orthorhombic scandium chromium carbide Sc2CrC3 (space group #55), transition: Curie
functional: r2SCAN linear response, Monte Carlo
Curie temperature by linear response: 161 K